compound, space group, theory, volume [Å³ per atom]
Sr-Au-In compound Sr₂AuIn₃, Cm, r2SCAN+rVV10, 27.6
SiAs₄S₇, P3̄m1, HSE06+D3, 18.8
Sc4SbTe3, Cmmm, r2SCAN+rVV10, 25.2
yttrium silver silicide YAgSi, P6̄2m, r2SCAN meta-GGA, 20.0